According to HSE06, an isolated sheet of Mo₂ZrSe₄Te₂ has a near-Fermi-level density of states (DOS, window half-width ≈ 0.4 eV) of 0.305 states/eV per atom.
According to rVV10, a S_Te center in Cu₂Te (C2/m, No. 12) (substituted fraction x = 1/8) has a near-Fermi-level density of states (DOS, window half-width ≈ 0.4 eV) of 0.260 states/eV per atom.
According to r2SCAN, Cu₂Au (I4/mmm, No. 139) has a near-Fermi-level density of states (DOS, window half-width ≈ 0.2 eV) of 0.295 states/eV per atom and a mean magnitude of the group velocity on the Fermi surface of 10.43 10⁵ m/s.
At the PBEsol level, Mo₂Sm₂C₃ (C2/m, No. 12) shows a net magnetization of 1.61 μB per atom.
At the r2SCAN level, the (101) surface plane of Fe₂Sr₂BaO₆ (I4/mmm, No. 139) (slab thickness = 7.6 Å) (remark: not the ground state) shows a highest spin moment of any atom of 3.844 μB.
At the TM level, a Pd_Cu center in wurtzite-stannite Cu₂MgSiS₄ (substituted fraction x = 1/8) shows a total magnetic moment per cell of 1 μB and a highest spin moment of any atom of 0.443 μB.
According to r2SCAN, a V_As⁰ center in Rh₆MgSiAs₃ (P6̄m2, No. 187) (33-atom simulation cell) has a near-Fermi-level density of states (DOS, window half-width ≈ 0.4 eV) of 0.462 states/eV per atom.
According to HSE12s, the (110) surface plane of GaCo₂Ir (F4̄3m, No. 216) (slab thickness = 6.2 Å) has a net magnetization of 1.11 μB per atom.